Simulation summary

Q: What does PET-OMat-S (machine-learned potential) give for the Au-Cu-Sn compound AuCu$_{2}$Sn$_{4}$ (R$\bar{3}$m)?
A: The E$_{form}$ is -0.07 eV per atom.